Simulation summary

Ti₄MoN₄ (space group I4/m) was studied in r²SCAN, where its ħω_p (intraband, unscreened) equals 3.66 eV, its lowest bare plasma energy over all polarisations equals 2.46 eV, its lowest plasmon energy equals 13.42 eV, its −ε′/ε″ (633 nm) equals 0.01, its percentage of solar radiation absorbed by an opaque slab equals 38 % and its luminous transmittance T_lum for a 10 nm thin film equals 19 %.
Within r2SCAN shifted to the HSE06 gap, YCuMg14O16 (space group P4/mmm) is found to have a static refractive index n(0) of 1.74, an optical permittivity ε_opt of 3.02, a n at 589 nm of 1.76, a long-wavelength birefringence of 0.012, a Δn at 589 nm of 0.016 and an optical absorption edge at 1 μm⁻¹ (direct transitions only) of 4.06 eV.
Within r²SCAN, the 119Sn Mössbauer effect in In₁₀SnS₁₄ (space group Pm) is found to have a tin isomer shift referenced to SnO₂ or CaSnO₃ of 3.67 mm/s, a tin quadrupole splitting Δ of 0.52 mm/s, a tin electric field gradient (Vzz) of -6.06 ×10²¹ V/m² and an asymmetry parameter of the electric field gradient at Sn of 0.52.
LiHoSe₂ (space group R3̄m) was studied in r²SCAN, where its hole eff. mass (ab plane) equals 1.8 m0 and its hole effective mass along c equals 0.36 m0.
Within r²SCAN, Dy₂Cu₂In (space group P4/mbm) is found to have an abs. cross section per particle volume (small sphere in water, 400–700 nm) of 19 μm²/μm³ and an abs. cross section per particle volume (small sphere in water, 700–1350 nm) of 5.7 μm²/μm³.
V₄FeRu₃ (space group Pmmm) was studied in r²SCAN, where its average Bader charge of V equals 1.02 e, its average Bader charge of Fe equals -0.48 e and its average Bader charge of Ru equals -1.21 e.
Within r²SCAN, Sr3Cu4Zn7 (space group C2/m) is found to have a density of electronic states at εF of 0.51 per eV per atom.
Within r²SCAN, BaPr₂PtO₅ (space group P4/mbm) (remark: 4f levels left out) is found to have an E_above_hull of 0.0 meV/atom, a calculated density of 8.28 g/cm³ and a SOC-corrected formation energy of -2.822 eV atom⁻¹.
Within r²SCAN, HfCo₆Ga₅ (space group Cmmm) is found to have a number of 5d electrons per hafnium atom in filled states of 3.2, an occupied Hf 5d band center relative to the Fermi level of -3.21 eV, a number of 3d electrons per cobalt atom in filled states of 8.0, an occupied Co 3d band center relative to the Fermi level of -2.02 eV, a number of 4s electrons per gallium atom in filled states of 1.1 and an occupied Ga 4s band center relative to the Fermi level of -7.69 eV.
Within r²SCAN, Fe₅Co₃ (space group Pmmm) is found to have an interband contribution to ε2 at 0.5 eV of 20, an interband contribution to ε2 at 0.75 eV of 32, an interband contribution to ε2 at 1 eV of 30, an interband contribution to ε2 at 1.25 eV of 22, an interband contribution to ε2 at 1.5 eV of 20 and an interband contribution to ε2 at 2 eV of 19.
Within r²SCAN, Sr₂Rh₃Ga (space group R3̄m) is found to have an average Bader charge of Sr of 1.26 e, an average Bader charge of Rh of -0.86 e and an average Bader charge of Ga of 0.05 e.
RbInO₂ (space group R3̄m) was studied in HSE, where its calculated bandgap equals 3.6 eV.
SrCu2SnSe4 (space group I222) was studied in r2SCAN+rVV10, where its E_above_hull equals 80 meV/atom, its E_coh equals 3.84 eV atom⁻¹, its calculated density equals 5.41 g/cm³ and its SOC-corrected formation energy equals -0.776 eV atom⁻¹.
Ca₁₂Co₇FeO₂₄ (space group P2) was studied in r2SCAN+U, where its iron site moment equals 3.93 μ_B.
Within r2SCAN+U, NiSb3(PO4)6 (space group R3) is found to have a calculated minimum direct band gap of 1.05 eV and a calculated band gap with SOC of 1.04 eV.
AlB2-type YbSi₂ was studied in r²SCAN, where its C11 equals 155 GPa, its C12 equals 113 GPa, its C13 equals 29.5 GPa, its C33 equals 111 GPa and its C44 equals 62.3 GPa.
Within r²SCAN, Mg3Te4O11 (space group P-1) is found to have a m*_DOS (electrons) of 1.7 m0, a NC (300 K) of 5.8e+19 cm^-3, a spacing of the two lowest CBs of 0.49 eV, an effective mass of holes of 5.8 m0, a hole DOS effective mass of 6.6 m0 and an effective DOS Nv (T = 300 K) of 4.2e+20 cm^-3.
PdAu6In (space group Amm2) was studied in r²SCAN, where its avg. Im ε_inter for λ from 800 to 2500 nm equals 33.
Within r2SCAN+rVV10, LaY₄Bi₅ (space group Immm) is found to have a calculated band gap with SOC of 0.00 eV.
Within r2SCAN+rVV10, C5H5N5O2 (space group P-1) is found to have an E_above_hull of 483 meV/atom, an E_coh of 4.66 eV atom⁻¹ and a calculated density of 1.68 g/cm³.
Within r²SCAN, NiCu₅Ga₂ (space group Pbam) is found to have a volume per atom of 12 Å³/atom.
CaLaAl (space group P6₃/mmc) was studied in r²SCAN, where its NN La–Al separation equals 3.16 Å and its shortest Ca–Ca distance equals 3.49 Å.
Within r2SCAN+U, KCu(HSeO3)2Br (space group P2/c) is found to have a NN H–O separation of 1.00 Å, a NN Se–O separation of 1.70 Å, a NN Cu–O separation of 1.97 Å, a NN Cu–Br separation of 2.76 Å and a NN K–O separation of 2.84 Å.
Within r²SCAN, RhPtCuIn (space group F-43m) (remark: metallic, and in good metals electrons carry most of the heat) is found to have a ratio of bulk to shear moduli (K/G) of 3.31, a longitudinal speed of sound of 4.48 km s⁻¹, a transverse sound velocity of 2.08 km s⁻¹, an average elastic wave velocity vm of 2.34 km s⁻¹, a Debye temperature of 283 K and a theoretical minimum κL of 0.79 W/mK.
Within r2SCAN+U, V₁₂O₂₉ (space group P1̄) is found to have a conduction-band effective mass of 2.60 m0.
Y₂Pd₃ZnAl₄ (space group P4̄m2) was studied in r²SCAN, where its number of 3p electrons per aluminum atom in filled states equals 2.4 and its occupied Al 3p band center relative to the Fermi level equals -2.80 eV.
V₉O₁₇ (space group P1) was studied in r2SCAN+U, where its E_above_hull equals 9 meV/atom and its calculated density equals 4.65 g/cm³.
V₂Se₃ (space group P1) was studied in r²SCAN, where its m*_DOS (electrons) equals 3.1 m0, its NC (300 K) equals 1.3e+20 cm^-3, its energy distance to the next-lowest conduction band with the same spin orientation equals 0.06 eV, its energy separation to the opposite-spin conduction band minimum equals 0.53 eV, its effective mass of holes equals 4.7 m0 and its hole DOS effective mass equals 4.2 m0.
Pd3Ag2Au6 (space group C2/m) was studied in r²SCAN, where its interband contribution to ε2 at 0.5 eV equals 86, its interband contribution to ε2 at 0.75 eV equals 44, its interband contribution to ε2 at 1 eV equals 19, its interband contribution to ε2 at 1.25 eV equals 17, its interband contribution to ε2 at 1.5 eV equals 16 and its interband contribution to ε2 at 2 eV equals 14.
Within r²SCAN, Ra₂LaAmO₆ (space group I4/m) is found to have a hole eff. mass (ab plane) of 9.4 m0 and a hole effective mass along c of 12 m0.
Na₃UI₂Br₆ (space group C2/m) was studied in r2SCAN+U, where its saturation magnetization equals 0.027 T.
Within r²SCAN, Zn₂SnF₆ (space group P3̄1m) is found to have a hole eff. mass (ab plane) of 1.3 m0 and a hole effective mass along c of 1.1 m0.